r2SCAN+rVV10 predicts that a single Cr adatom on bare InP(110) (remark: this method missed its lab check on metal adatoms; one such structure, met by chance) has an E_ads (free-atom reference) after it has entered or rearranged the surface of -2.683 eV. r2SCAN+rVV10 predicts that an isolated Ru adatom on 2 ML of pseudomorphic Zn on Cu(100) (remark: this method missed its lab check on metal adatoms; a lower site may have been missed; the added element's arrangement is assumed; one such structure, met by chance) has an E_ads (free-atom reference) after it has entered or rearranged the surface of -6.700 eV. r2SCAN+rVV10 predicts that an isolated Ta adatom at the A step of stepped Au(111) (square microfacet) (remark: this method missed its lab check on metal adatoms; one such structure, met by chance) has an E_ads (free-atom reference) after it has entered or rearranged the surface of -7.993 eV. r2SCAN+rVV10 predicts that a single Os adatom on monolayer WSe2 (remark: this method missed its lab check on metal adatoms; one such structure, met by chance) has an E_ads (free-atom reference) after it has entered or rearranged the surface of -2.717 eV. PBEsol gives Ni/Ti(0001) (single adatom, 3% biaxial tensile strain) (remark: the same calculation in r2SCAN+rVV10 missed its lab check on metal adatoms; one such structure, met by chance) an E_ads (free-atom reference) after it has entered or rearranged the surface of -5.761 eV.